crystal & space group & theory & remark & mixing energy relative to ZrO$_{2}$ and SnO$_{2}$ in the P42/nmc structure [meV/atom] \\
\hline
ZrSnO4 & I41/a & r²SCAN & doubtful: the cell and its end members may not have kept one structure & -20.60 \\
Sn$_{3}$ZrO$_{8}$ & I$\bar{4}$2m, No. 121 & r²SCAN & doubtful: the cell and its end members may not have kept one structure & -6.729 \\